{"formula": "monoclinic Pd3AgZn", "sg": "No. 12", "xc": "DFT-r2SCAN", "permittivity at 633 nm (ε1)": -7.2, "permittivity at 633 nm (ε2)": 18}